Q: What does DFT-LDA give for Ti₂NbCo₈Cu (Pmm2) ((001) in-plane biaxial strain of -2%)?
A: The mean density of states in a window of roughly ±0.4 eV centred on EF is 1.328 states/eV per atom.

Task: estimate the HSE06@PBE result for InSe (R3m).
Answer: calculated direct gap Eg,dir 0.887 eV
Measurements on InSe (R3m) find a smallest direct gap of 1.35 eV (rhombohedral).

Q: What does HSE03 give for a two-dimensional structure of WMoTe₄?
A: The ionization potential is 5.0 eV.

Q: What does MS2 give for InBP2 (R3m)?
A: The calculated electronic band gap is 0.3 eV.

Q: What does DFT (PBE) give for Ba₂TiCrO₆ (P4/mmm)?
A: The mean density of states in a window of roughly ±0.2 eV centred on EF is 0.326 states/eV per atom, the electron spin polarization in an energy window around EF is 99.99 % and the largest single-site spin moment (m_max) is 1.904 μ_B.

Q: What does DFT (PBEsol) give for a two-dimensional structure of MoSeTe?
A: The lowest Γ-point phonon frequency excluding acoustic modes (imaginary reported as negative) is 137.5 cm⁻¹.

Q: What does PBE0+D3(BJ) give for BaSrHfTiO₆ (Pmmm)?
A: The calculated electronic band gap is 4.7 eV.

Task: estimate the MACE-MPA-0 (machine-learned potential) result for MgCd₂ (C2/m) ((001) in-plane biaxial strain of +2%).
Answer: V/N 22 Å3/atom

Task: estimate the DFT (PBE) result for Cd2SeTe (R-3m).
Answer: mean density of states in a window of roughly ±0.2 eV centred on EF 0.282 states/eV per atom and mean magnitude of the group velocity on the Fermi surface 4.708 10⁵ m/s

Q: What does DFT (PBE) give for Li₂BiNbS₆ (R3̄) (constrained to the Li₂TaNbS₆ lattice)?
A: The mean density of states in a window of roughly ±0.2 eV centred on EF is 0.655 states/eV per atom.

Task: estimate the DFT (PBEsol) result for BaBeS₄ (P2₁/c).
Answer: orientationally averaged effective hole mass (harmonic average) 0.414 m0

Q: What does hybrid DFT (HSE06) give for BaZrSi₃O₉ (P6̄c2) ((0001) in-plane biaxial strain of -3%)?
A: The calculated electronic band gap is 6.7 eV.